| compound | symmetry | system | method | remark | result | lab value |
|---|---|---|---|---|---|---|
| copper tin oxide CuSn3O4 | P4mm, tetragonal | - | PBE+D3(BJ) | not the ground state | crystal density 5.917 g/cm³; mean NN distance 2.065 angstrom; lattice parameter a 5.411 angstrom; lattice constant c 4.636 angstrom; avg. NN distance at the Cu site (4 neighbors) 1.961 angstrom | - |
| Ta3SbSe10 | Pmm2 | - | GGA-PBEsol | - | crystal density 5.801 g/cm³; mean NN distance 2.515 angstrom; lattice parameter a 4.905 angstrom; b lattice parameter 5.143 angstrom; lattice constant c 16.50 angstrom; average distance from the Se site to its first coordination shell 2.591 angstrom | - |
| PdIn3 | Pm-3m | - | GGA-PBEsol | - | crystal density 9.124 g/cm³; mean NN distance 3.073 angstrom; lattice parameter a 4.345 angstrom; avg. NN distance at the In site (12 neighbors) 3.073 angstrom | - |
| NiAs-type RhBi | P63/mmc | - | GGA-PBE | - | crystal density 11.95 g/cm³; mean NN distance 2.806 angstrom; lattice parameter a 4.179 angstrom; lattice constant c 5.732 angstrom; avg. NN distance at the Rh site (8 neighbors) 2.821 angstrom | density 12.65 g/cm³ (pycnometric), a = 4.075, c = 5.669 Å (NiAs type) |
| BPTe4 | I222, orthorhombic | - | PBE+D3(BJ) | - | crystal density 5.481 g/cm³; mean NN distance 2.318 angstrom; lattice parameter a 6.132 angstrom; b lattice parameter 6.439 angstrom; lattice constant c 8.474 angstrom; avg. NN distance at the Te site (2 neighbors) 2.392 angstrom | - |
| zinc-blende BP | F-43m, cubic | ε_biax = -3% in the (001) plane | GGA-PBEsol | - | crystal density 3.148 g/cm³; mean NN distance 1.928 angstrom; minimum distance from B to its nearest neighbors 1.928 angstrom; maximum distance from B to its first-shell neighbors 1.928 angstrom; out-of-plane strain normal to (001) 1.397 % | unstrained BP (sphalerite, F-43m): density 2.9 g/cm³ (low-temperature form) |
| CdSiN2 | P3m1, trigonal | - | GGA-PBE | - | crystal density 5.610 g/cm³; mean NN distance 1.845 angstrom; lattice parameter a 3.153 angstrom; lattice constant c 5.794 angstrom; avg. NN distance at the Cd site (4 neighbors) 2.208 angstrom | - |
| B2 RhFe | Pm-3m, cubic | ε_biax = -1.5% in the (001) plane | GGA-PBEsol | - | crystal density 10.22 g/cm³; mean NN distance 2.560 angstrom; minimum distance from Rh to its nearest neighbors 2.560 angstrom; maximum distance from Rh to its first-shell neighbors 2.560 angstrom; out-of-plane strain normal to (001) 2.103 % | - |
| Cs4HfGeCl12 | R-3m | - | GGA-PBEsol | - | crystal density 3.700 g/cm³; mean NN distance 2.654 angstrom; lattice parameter a 7.270 angstrom; lattice constant c 35.54 angstrom; avg. NN distance at the Ge site (6 neighbors) 2.312 angstrom | - |
| scandium aluminum gallium nitride Sc2AlGaN4 | P-1, triclinic | P-1 chemical order, 60% hetero-pairs | GGA-PBE | - | crystal density 4.831 g/cm³; mean NN distance 2.117 angstrom; lattice parameter a 5.338 angstrom; b lattice parameter 6.170 angstrom; lattice constant c 6.181 angstrom | - |
| Ga6P4AsSb | Cm | - | GGA-PBE | - | crystal density 4.499 g/cm³; mean NN distance 2.413 angstrom; lattice parameter a 20.80 angstrom; b lattice parameter 4.006 angstrom; lattice constant c 6.941 angstrom; cell angle beta (conventional cell) 109.5 degrees | - |
| cubic GeSe | - | - | GGA-PBE | - | crystal density 5.542 g/cm³; mean NN distance 2.832 angstrom; lattice parameter a 5.664 angstrom; avg. NN distance at the Ge site (6 neighbors) 2.832 angstrom | a = 5.73 Å (high-temperature cubic B1); GeSe (Pnma): density 5.6 g/cm³ |
| cubic double perovskite MoZnSr2O6 | - | ε_biax = +2.25% in the (110) plane | GGA-PBEsol | - | crystal density 5.652 g/cm³; mean NN distance 2.096 angstrom; minimum distance from O to its nearest neighbors 1.910 angstrom; maximum distance from O to its first-shell neighbors 2.119 angstrom; out-of-plane strain normal to (110) -1.785 % | - |
| α-Mg3Bi2 | P-3m1 | - | GGA-PBEsol | - | crystal density 5.906 g/cm³; mean NN distance 2.959 angstrom; lattice parameter a 4.662 angstrom; lattice constant c 7.333 angstrom; avg. NN distance at the Bi site (7 neighbors) 3.021 angstrom | density 5.945 g/cm³ (298 K), a = 4.666, c = 7.401 Å (D5_2 (La2O3 type)) |
| barium cobalt nickel telluride Ba2CoNiTe4 | P4mm, tetragonal | - | GGA-PBE | - | crystal density 6.360 g/cm³; mean NN distance 2.804 angstrom; lattice parameter a 4.860 angstrom; lattice constant c 9.977 angstrom; average distance from the Te site to its first coordination shell 2.604 angstrom | - |
| IrSbTe | Pca21 | - | GGA-PBEsol | - | crystal density 11.17 g/cm³; mean NN distance 2.646 angstrom; lattice parameter a 6.402 angstrom; b lattice parameter 6.409 angstrom; lattice constant c 6.400 angstrom; avg. NN distance at the Te site (4 neighbors) 2.703 angstrom | IrSbTe (pyrite type, P213): density 11.2 g/cm³ (298 K, ordered, X-ray density) |
| Hf2Dy2O7 pyrochlore | - | uniaxially strained by +1.5% along [110] | GGA-PBEsol | - | crystal density 9.308 g/cm³; mean NN distance 2.108 angstrom; minimum distance from O to its nearest neighbors 2.049 angstrom; maximum distance from O to its first-shell neighbors 2.267 angstrom; strain averaged over the two transverse directions -0.408 % | - |
| strontium calcium copper sulfide SrCaCu2S4 | P4/mmm, tetragonal | - | GGA-PBE | - | crystal density 3.737 g/cm³; mean NN distance 2.509 angstrom; lattice parameter a 4.658 angstrom; lattice constant c 7.845 angstrom; avg. NN distance at the S site (2 neighbors) 2.330 angstrom | - |
| SiSn | P6_3/mmc, hexagonal | - | DFT-LDA | - | crystal density 5.648 g/cm³; mean NN distance 2.795 angstrom; lattice parameter a 3.768 angstrom; lattice constant c 7.019 angstrom; smallest separation between any tin atom and another atom 2.795 angstrom | - |
| tin carbide SnC | R3m, rhombohedral | - | rev-vdW-DF2 | - | crystal density 6.239 g/cm³; mean NN distance 2.169 angstrom; lattice parameter a 3.568 angstrom; lattice constant c 18.93 angstrom; avg. NN distance at the Sn site (3 neighbors) 2.169 angstrom | - |
| AlInAsSb | P3m1, trigonal | - | GGA-PBEsol | - | crystal density 4.932 g/cm³; mean NN distance 2.558 angstrom; lattice parameter a 4.313 angstrom; lattice constant c 7.075 angstrom; avg. NN distance at the In site (4 neighbors) 2.685 angstrom | - |
| Hf3Si3N8 | R3 | - | GGA-PBEsol | - | crystal density 7.569 g/cm³; mean NN distance 1.803 angstrom; lattice parameter a 9.133 angstrom; lattice constant c 6.667 angstrom; avg. NN distance at the Si site (4 neighbors) 1.771 angstrom | - |
| Ge2ZrTiO6 | I4mm, tetragonal | - | r²SCAN | - | crystal density 4.710 g/cm³; mean NN distance 1.951 angstrom; lattice parameter a 5.419 angstrom; lattice constant c 9.130 angstrom; avg. NN distance at the Ge site (8 neighbors) 2.557 angstrom | - |
| Nb3WC2N2 | Pm, monoclinic | - | r²SCAN | - | crystal density 9.775 g/cm³; mean NN distance 2.199 angstrom; lattice parameter a 5.142 angstrom; b lattice parameter 2.970 angstrom; lattice constant c 5.724 angstrom; cell angle beta (conventional cell) 90.07 degrees | - |